DFT results

| Crystal | Symmetry | Method | Remark | Energy of formation [eV per atom] | experimental value |
|---|---|---|---|---|---|
| FeGaAl | I4mm, #107 | r²SCAN | - | -0.11 | - |
| Y3PdAg2 | P4/mmm, #123 | MS-PBEl | doubtful: it includes the strain energy of another functional's geometry | -0.58 | - |
| C4H5NO4Te | P-1, #2 | HSE06+D3(BJ) | doubtful: it relaxed to a cell whose proportions differ from the given one's by over 8% | -0.33 | - |
| SnGe2S3 | P21/m, #11 | DFT-LDA | doubtful: it includes the strain energy of another functional's geometry | -0.39 | - |
| Tl2NbBr2I4 | I4/mmm, #139 | GGA-PBEsol | - | -0.79 | - |
| ScCd2Zn | Fm-3m, #225 | r²SCAN | - | -0.19 | - |
| LiTiIrSn | F-43m, #216 | GGA-PBEsol | - | -0.71 | - |
| KAsF4 | Pmn21, #31 | r²SCAN | doubtful: it includes the strain energy of another functional's geometry | -2.43 | - |
| In2GaP2As | Imm2 | GGA-PBEsol | - | -0.23 | - |
| PdAl2F5 | P4/mmm, #123 | GGA-PBEsol | - | -1.12 | - |
| PbBi2S4 | R-3m, #166 | RPA@r2SCAN | - | -0.54 | - |
| SrCu2SbF8 | P-1, #2 | SevenNet-l3i5 (machine-learned potential) | - | -2.31 | - |
| Y3Rh2PdIn3 | P-62m | GGA-PBEsol | - | -0.79 | - |
| Sr2Sc2O5 | P4/mmm | GGA-PBEsol | - | -3.24 | - |
| SnBr2 | P-3m1 | DFT-LDA | doubtful: it includes the strain energy of another functional's geometry | -1.00 | SnBr2 (Pnma): formation enthalpy -265.8 kJ/mol (298 K) |
| Cs4Mg2SnSi | Amm2 | LAK | - | -0.07 | - |
| Si4CSn2Ge | P1, #1 | GGA-PBEsol | - | 0.31 | - |
| Al5GaN5As | P1 | HSE | - | -0.97 | - |
| Co3Ru | P-6m2, #187 | SevenNet-0 (machine-learned potential) | - | 0.11 | - |
| ZrMnIrGe | F-43m, #216 | MACE-MPA-0+D3(BJ) (machine-learned potential) | - | -0.40 | - |
| Ca3Sn2O7 | I4/mmm | r²SCAN | - | -2.49 | - |
| Mo2RhNi8 | C2/m, #12 | GGA-PBEsol | - | -0.08 | - |
| CuTlS2 | P-4m2, #115 | WC | - | -0.25 | CuTlS2 (phase not stated): formation enthalpy -98.6 kJ/mol (298 K, EMF) |
| LiZrCu4 | F-43m, #216 | GGA-PBEsol | - | -0.10 | - |
| MnAl2HfO6 | R3 | GGA-PBEsol | not the ground state | -2.79 | - |
| Y2RuNiGe4 | Amm2, #38 | vdW-DF2 | - | -0.46 | - |
| Mg4Te2I3Br | Cm | r2SCAN+D3(BJ) | - | -1.34 | - |
| Ag3PtGa3Ge2 | P-62m, #189 | PET-MAD-S 1.6 (machine-learned potential) | - | 0.03 | - |
| IrPtSi2 | Pmc21, #26 | SevenNet-l3i5 (machine-learned potential) | - | -0.69 | - |
| LiAsO2 | P21/m, #11 | TM | doubtful: it includes the strain energy of another functional's geometry | -1.55 | - |
| FeCdGa5 | Ama2, #40 | GAM | doubtful: it includes the strain energy of another functional's geometry | -0.06 | - |
| ScAuAg | P4/mmm, #123 | LAK | - | -0.50 | - |